BiRuTe (space group P21/c) / r2SCAN meta-GGA / atomic volume 24 Å3/atom
orthorhombic Ca$_3$La(BO$_3$)$_3$ (space group Ama2, no. 40) / at 0 K, r2SCAN / max. clamped EO coefficient r$_{ij}$ 3.35 pm/V / clamped (n³r)_max 17.0 pm/V / largest clamped electro-optic figure of merit n³r/ε with ε along the field 1.26 pm/V
AlTaO4 (space group Cmmm) / HSE06 hybrid DFT / calculated minimum vertical gap between the valence and conduction bands 3.49 eV
orthorhombic Ni$_3$B (space group Pnma, no. 62) / r2SCAN meta-GGA / formation energy from the elements -0.2 eV per atom; vs experiment: formation enthalpy -88.9 kJ/mol, or -0.23 eV/atom (orthorhombic, 298 K)
RbNaHfO3 (space group Cmcm) / r2SCAN meta-GGA / atomic volume 17 Å3/atom
hexagonal NaPo (space group P6$_3$/mmc, no. 194) / r2SCAN+rVV10 / net spin moment 0.0 μ_B/atom
tetragonal RuOsIrBe (space group P4mm, no. 99), compare: mixture / BEEF-vdW / formation energy calculated with the BEEF-vdW functional -0.178 eV per atom / BEEF-vdW ensemble standard deviation of the formation energy 0.023 eV per atom / spread in the energy relative to the mixture of competing phases 12 meV per atom / fraction of ensemble samples in which its formation from the competing phases is energetically favourable 0.0 %
orthorhombic YRhO$_3$ (space group Pnma, no. 62) / r2SCAN meta-GGA / ρ 6.98 g cm⁻³ / E$_{hull}$ (compound itself excluded from the hull) -45 meV per atom / E$_{coh}$ per atom 6.06 eV per atom
Na2BeI4 (space group Fd-3m) / HSE06 hybrid DFT / calculated bandgap 4.0 eV
In3AsSe3 (space group Pmm2) / r2SCANh / net spin moment 0.0 μ_B/atom
cubic SrPdP (space group P2$_1$3, no. 198) / r2SCAN meta-GGA / formation energy from the elements -1.1 eV per atom
hexagonal Mg$_3$Al$_2$B$_2$ (space group P$\bar{6}$m2, no. 187) / r2SCAN meta-GGA / atomic volume 15 Å3/atom